* zircon-type ZrSiO₄, Kᵢ defect: DFT-r2SCAN (remark: this charge state isn't settled) Bader charge on K for defect charge state q = -1 0.74 e
* cubic diamond (C), K_C defect: DFT-r2SCAN (remark: this charge state isn't settled) Bader charge on K for defect charge state q = +2 0.68 e
* alpha-Al2O3 (space group R-3c), interstitial K: DFT-r2SCAN Bader charge on K for defect charge state q = +1 0.60 e